| compound | symmetry | case | theory | remark | result |
|---|---|---|---|---|---|
| clean NiAl(110) | - | Si atom (in Cl5Si2; bonded to 2 Cl and Si, and to Ni of the surface) of reacted Si2Cl6 (split into Cl5Si2 (on Ni) and Cl (on Al and Ni)), surface concentration Γ = 1.08 nm⁻² | r2SCAN ΔSCF on r2SCAN+rVV10 geometries | its lab check passed, but had no case like this; other products may be lower | core-level Si 2p3/2 binding energy (from the Fermi level, calibrated to one measured line) 100.99 eV |
| reaction TiCpCl2* + AlH3Cl* → TiHCpCl2* + AlH2Cl* on Al-terminated γ-TiAl(110) | - | - | harmonic transition-state theory on r2SCAN+rVV10//rev-vdW-DF2 | the same calculation in rev-vdW-DF2 missed its lab check on barriers; the energy of spin polarization is rev-vdW-DF2's; a bond is so stretched that an adsorbate may be little more than its pieces; the barrier may be far too high, as the path may not begin at the reactant's lowest pose; the slab's lower magnetic state isn't used; further bonds break past the saddle | log10 of the forward rate constant in s⁻¹ (200 °C, per site at unit coverages) 8.9; log10 of the forward rate constant in s⁻¹ (300 °C, per site at unit coverages) 9.5; log10 of the forward rate constant in s⁻¹ (400 °C, per site at unit coverages) 10.0 |
| InN | P6₃mc | substitutional Y solute on the In site at the (0001) growth fault (I1), net charge 0 e | PBEsol on r2SCAN geometries | not checked against measurements | segregation energy (on the site nearest the fault plane, negative if bound) 0.010 eV; segregation energy (on the lowest site near the fault, negative if bound) 0.002 eV |
| bare TiN(100) versus amorphous SiO2 with 4.1 OH per nm² | - | initial uptake of HfCl4 after the inhibitor ethanol (100 Pa; a layer with a one-molecule gap in each cell wherever it stays), precursor at 10 Pa | transition-state theory on rev-vdW-DF2//r2SCAN+rVV10 (no better than guessing on published processes) | this method missed its lab check on sticking probabilities; first steps on ideal surfaces, not a film's selectivity; one patch of a glass that a learned potential made; the slab has a lower form; this approach missed its lab check on selectivity; uptake on TiN(100) is rough | log10 of the uptake rate on TiN(100) over that on SiO2 (150 °C) -4.0; log10 of the uptake rate on TiN(100) over that on SiO2 (250 °C) -3.7; log10 of the uptake rate on TiN(100) over that on SiO2 (350 °C) -3.2 |